compound	space group	system	method	result	experimental value
CaZn3W4O16	P2	-	r2SCAN+D3(BJ)-ATM	mean high-frequency relative permittivity 4.615; static refractive index n(0) averaged over directions 2.148	-
Zr3GaN	No. 63	-	optPBE-vdW	V/N 17 Å³/atom	-
TaV3N4	No. 35	-	r2SCAN meta-GGA	V/N 9 Å³/atom	-
Sc4As3Te	No. 65	-	r2SCAN meta-GGA	electronic density of states near the Fermi level (within about 0.2 eV) 0.275 states/eV per atom	-
ZnCd3Hg2Se4Te2	No. 8	-	DFT (PBEsol)	V/N 29 Å³/atom	-
PbSi4C4Sn	P3m1	-	PET-OMat-S (machine-learned potential)	lowest zone-centre optic mode frequency (negative when imaginary) 23.91 cm-1	-
magnesium chromate (MgCrO4)	No. 14	cell parameters taken from MgMoO4	PET-MAD-S 1.6 (machine-learned potential)	lowest zone-centre optic mode frequency (negative when imaginary) 42.47 cm-1	-
HP-Bi2O3	P31c	+1.6% biaxial strain in the (0001) plane	AK13	calculated bandgap 2.5 eV	unstrained Bi2O3 (α, monoclinic, P21/c): band gap 2.8 eV